At the r2SCAN+rVV10 level, Y3Te2Se2 (C2/m, monoclinic) shows a formation energy from the elements of -1.93 eV atom⁻¹. At the PBEsol, with HSE06's band energies level, As2Te2S (R-3m, rhombohedral) (remark: not converged) shows a μe (best axis, full e–ph matrix elements) of 1500 cm² V⁻¹ s⁻¹ and a basal-plane electron mobility of 1500 cm² V⁻¹ s⁻¹.